Simulation summary

[Ru(C6H5O7)(OH)(H2O)2] species in an aqueous medium, octahedral, triplet, ligand bound by 1 alcohol O and 2 carboxyl O, protonated at carboxyl O; ligand, in any protonation state: citrate; ωB97M-V/SMD//B3LYP-D4 with no outer waters; intrinsic atomic orbital charge on Ru: 1.62 e; intrinsic atomic orbital charge on the citrate ligand: -1.61 e; intrinsic atomic orbital charge on the hydroxide ligand: -0.42 e; mean intrinsic atomic orbital charge per water ligand: 0.20 e; intrinsic atomic orbital charge on the most positive H: 0.450 e; spin population on Ru: 1.55
[Ru(C3H4N2)2(OH)(H2O)3]2+ in water, octahedral, doublet, ligand bound by 2 ring N, protonated at ring N ×2; ligand, in any protonation state: pyrazole; ωB97M-V/SMD//B3LYP-D4 with no outer waters; intrinsic atomic orbital charge on Ru: 1.26 e; mean intrinsic atomic orbital charge per pyrazole ligand: 0.31 e; mean intrinsic atomic orbital charge per water ligand: 0.19 e; intrinsic atomic orbital charge on the hydroxide ligand: -0.45 e; intrinsic atomic orbital charge on the most positive H: 0.445 e; spin population on Ru: 0.85